Computed values

| crystal | case | method | remark | energy change from isolated reactants to adsorbed products, surface annealed [eV] |
|---|---|---|---|---|
| hydroxylated (-111) surface of monoclinic HfO2 with terminal and bridging OH coverages of 2.3 and 2.3 nm⁻², respectively | reaction aniline → NHPh* + H* (by N-H scission), simulation cell cross-section 1.31 nm² | HSE06-D3(BJ)//r2SCAN+rVV10 | not checked against measurements; the reference surface relaxed to a lower form; the surface rearranged as it relaxed | -1.12 |